* CsNaCdO2 [P21/c]: r2SCAN meta-GGA net magnetic moment 0.0 μB per atom
* AgHg₂Xe₂I₅ [#1]: r2SCAN+D4 net magnetic moment 0.0 μB per atom
* barium copper scandium selenide (BaCuScSe₃) [#12]: HSEsol net magnetic moment 0.0 μB per atom
* rubidium lead bismuth fluoride (RbPbBiF₆) [#143]: r2SCAN meta-GGA net magnetic moment 0.0 μB per atom
* LiMn2AsS [P4/nmm]: r2SCAN meta-GGA net magnetic moment 0.0 μB per atom
* La₂Ge₂Te [#139]: DFT (PBE) net magnetic moment 0.0 μB per atom
* samarium(III) oxide [#12]: DFT (PBE) (remark: 4f moments left out) net magnetic moment 0.0 μB per atom
* Ca2CrTaO6 [P21/c]: r2SCAN+U net magnetic moment 0.0 μB per atom
* rubidium cobalt chromium fluoride (RbCoCrF₆) [#216]: r2SCAN meta-GGA net magnetic moment 0.7 μB per atom
* copper gallium oxide (CuGaO₃) [#148]: r2SCAN+rVV10 net magnetic moment 0.0 μB per atom
* intermetallic WMnCo₂ [#225]: r2SCAN meta-GGA net magnetic moment 1.7 μB per atom
* Ba3Hf2GeO9 [P63/mmc]: r2SCANh net magnetic moment 0.0 μB per atom
* terbium ruthenium sulfide (Tb₂RuS₄) [#55]: r2SCAN meta-GGA (remark: 4f moments left out) net magnetic moment 0.0 μB per atom
* Y₂TeI₄ [#12]: r2SCAN meta-GGA net magnetic moment 0.0 μB per atom
* CePd4Al8 [I4/mmm]: DFT (PBE) net magnetic moment 0.0 μB per atom
* KNi4Te2Se [P4/mmm]: r2SCAN meta-GGA net magnetic moment 0.0 μB per atom
* Zr3Ti2Ga3 [P63/mcm]: r2SCAN meta-GGA (remark: the magnetic order is undecided) net magnetic moment 0.2 μB per atom
* copper beryllium aluminum selenide (CuBe₂AlSe₄) [#82]: r2SCANh net magnetic moment 0.0 μB per atom
* TaBO4 [I41/amd]: DFT (PBEsol) net magnetic moment 0.0 μB per atom
* CrVO3 [P1]: r2SCAN+rVV10 net magnetic moment 0.0 μB per atom
* neptunium hexaboride [#221]: r2SCAN meta-GGA net magnetic moment 0.0 μB per atom
* magnesium fluoroborate [#4]: r2SCAN meta-GGA net magnetic moment 0.0 μB per atom
* YFe4Pd2 [P42/mnm]: r2SCAN meta-GGA net magnetic moment 1.7 μB per atom
* sodium copper telluride (NaCuTe) [#12]: r2SCAN+rVV10 net magnetic moment 0.0 μB per atom